{"compound": "Nb₃Mn₂Al₃", "space_group": "Immm", "method": "r2SCAN", "mean local plus induced spin moment per Mn atom [μ_B]": 2.67}
{"compound": "C₁₆H₁₄CoN₄O₂S₂", "space_group": "P1̄", "method": "r²SCAN+rVV10", "mean local plus induced spin moment per Co atom [μ_B]": 3}
{"compound": "Sr₂CeMnO₆", "space_group": "P2₁/c", "method": "r²SCAN+U", "mean local plus induced spin moment per Mn atom [μ_B]": 3}
{"compound": "YTiIrO₆", "space_group": "C2/c", "method": "r2SCAN", "mean local plus induced spin moment per Ir atom [μ_B]": 1.94}
{"compound": "Gd₃AgGeS₇", "space_group": "P6₃", "method": "r2SCAN", "mean local plus induced spin moment per Gd atom [μ_B]": 7}
{"compound": "FeRu2O6", "space_group": "P42/mnm", "method": "r2SCAN", "mean local plus induced spin moment per Fe atom [μ_B]": 2.84}
{"compound": "V₅Fe", "space_group": "Cmmm", "method": "r2SCAN", "mean local plus induced spin moment per Fe atom [μ_B]": 1.03}
{"compound": "C₁₄H₂₈CoNa₂O₂₀", "space_group": "P1̄", "method": "r²SCAN+U+rVV10", "mean local plus induced spin moment per Co atom [μ_B]": 3}